Computed values

At the hybrid DFT (HSE06) level, a MgPb₂S₂Se(112̄0) slab (P3m1) (10.1 Å slab) shows a calculated band gap Eg of 1.5 eV.
At the DFT-PBEsol level, Cu2C3S3 (P-1) shows a B0 of 61 GPa.
At the DFT (r2SCAN) level, Zr2CuAs4 (P-4m2) shows an a of 3.759 angstrom and a unit cell dimension c of 9.181 angstrom.
At the hybrid DFT (HSE06) level, a Bi dopant on a Te site in a sheet of TeSe₂ (substituted fraction x = 1/12) shows a net μ_spin per cell of 1 μ_B and a largest local magnetic moment (spin contribution) of 0.489 μ_B.
According to r2SCAN+D3(BJ), Ti2SiAsTe2 (P-4m2) has an a of 3.583 angstrom, a unit cell dimension c of 9.677 angstrom, a ρ_calc of 6.067 g cm⁻³, an average nearest-neighbour interatomic distance of 2.679 angstrom and an average layer spacing d_avg of 9.677 angstrom.
According to HSEsol, the (010) surface of SrTa2O6 (C2/m) (3.9 Å film) has a calculated Eg^dir of 4.896 eV. In experiments on bulk SrTa2O6 (orthorhombic, Pnma), the band gap is 4.4 eV.
According to hybrid DFT (HSE06), a neutral Sc vacancy in LaScPd6 (P4/mmm) (32-atom cell) has a density of states within about 0.4 eV of the Fermi energy of 0.333 states/eV per atom.
At the DFT (r2SCAN) level, a neutral Cl vacancy defect in RbSnCl₂I (P1̄) (periodic cell with 30 atoms) shows a net μ_spin per cell of 1 μ_B and a largest local magnetic moment (spin contribution) of 0.185 μ_B.
According to PBEsol+SOC, a slab model of the (001) surface of NdTeCl (with a thickness of about 8 Å) has an electron affinity (EA) of 5.4 eV.
At the SCAN+rVV10 level, the (11-20) surface of KNaCu2Te2 (P-3m1) (11.0 Å film) shows an electron affinity (EA) of 2.7 eV.
At the r2SCAN+SOC level, BaPd3Ga2 (P6/mmm) shows a density of states within about 0.4 eV of the Fermi energy of 0.307 states/eV per atom.
According to PBEsol+DMFT, MnAl₂ (Cmcm) (remark: not the ground state) has a maximum dynamically screened moment of a d shell in the paramagnetic state of 1.978 μ_B and a maximum instantaneous local moment of a d shell of 2.600 μ_B.
At the r2SCAN+rVV10 level, a sheet of Mg3Sn5O8 (Cmm2) (2 layers) (remark: doubtful) shows an IP of 5.0 eV.
According to HSEsol, the (100) surface of Mg2ZnO3 (Cmc21) (9.8 Å film) has an IP of 6.5 eV.
According to hybrid DFT (HSE06), an InAl₂PSb₂(112̄0) slab (P3m1) (4.3 Å slab) has a calculated Eg^dir of 2.278 eV.
According to r2SCAN+SOC, the (010) surface of Hf2TiN (Immm) (8.1 Å film) has an E_vac − EF of 3.4 eV.
According to DFT-PBEsol, a TiPt₂Zn₂(1 0 0) slab (C2/m) (9.2 Å slab) has a γ_surf of 1.9 J m-2.
At the HSE12s level, the (110) surface of Fe4Ge (I4/m) (8.7 Å film) (remark: doubtful: it includes the strain energy of another functional's geometry) shows a γ_surf of 2.1 J m-2.
At the DFT (LDA) level, the (101) surface of W4Pt5Cu (P4/mmm) (10.8 Å film) shows an E_vac − EF of 4.8 eV.
According to hybrid DFT (HSE06), LaYGa₂O₆ (R32) has an E_form of -2.8 eV atom⁻¹.
At the HSE12 level, a (110) film of LaNi3Zn2 (about 12 Å thick (on the ordered crystal's own axes)) shows an E_vac − EF of 3.4 eV.
At the PET-OMat-S (machine-learned potential) level, ordered Mg₀.₂₅Zn₀.₇₅Se₀.₅Te₀.₅ (Cmm2) shows a B0 of 45 GPa.
According to DFT (r2SCAN), a neutral Bi interstitial in Sr₂BiF₂ (I4/mmm) (periodic cell with 25 atoms) has a density of states within about 0.4 eV of the Fermi energy of 0.147 states/eV per atom.
At the hybrid DFT (HSE06) level, ordered In₀.₅Al₀.₅N (Cm) shows a calculated maximum gap around the Fermi energy of 2.501 eV and a calculated HOMO-LUMO energy gap ΔEHL of 2.501 eV. As measured, In0.5Al0.5N (alloy, wurtzite, P63mc) has an optical gap of 2.56 eV (film, sputtered on sapphire, degenerate n-type 10^20-10^21 cm-3, Burstein-Moss shifted).
According to DFT-PBEsol, a FeCoNi₃(1 1 0) slab (I4mm) (5.2 Å slab) has an E_vac − EF of 4.9 eV.
According to hybrid DFT (HSE06), ZrSc3Ir6In4 (Pm) (remark: doubtful: it includes the strain energy of another functional's geometry) has an E_form of -0.8 eV atom⁻¹.
At the DFT (LDA) level, the (100) surface of YSc2ZrSb2 (I4mm) (4.2 Å film) shows a calculated band gap Eg of 0.0 eV.
According to hybrid DFT (HSE06), a Cr dopant on a Nb site in NbAu₂ (P6/mmm) (substituted fraction x = 1/9) has a density of states within about 0.4 eV of the Fermi energy of 0.294 states/eV per atom, a spin polarization near the Fermi level of 3.07 %, a net μ_spin per cell of 3.271 μ_B and a largest local magnetic moment (spin contribution) of 4.012 μ_B.
At the r2SCAN+rVV10 level, Sb₃As₅Se₁₂ (Pm) (remark: doubtful: it includes the strain energy of another functional's geometry) shows an enthalpy of mixing ΔH_mix from the Pnma end members Sb₂Se₃ and As₂Se₃ of 13.30 meV per atom.
At the HISS level, an ordered Cd₀.₄Zn₀.₆S(1 0 0) slab (C2) (13.2 Å slab) shows a calculated band gap Eg of 2.6 eV.
At the DFT (LDA) level, Nb4O5 (P42/nmc) shows a density of states within about 0.4 eV of the Fermi energy of 0.326 states/eV per atom.
At the HISS+SOC level, a LaBiO₃(0 1 0) slab (P2₁/c) (9.5 Å slab) shows a calculated band gap Eg of 3.9 eV.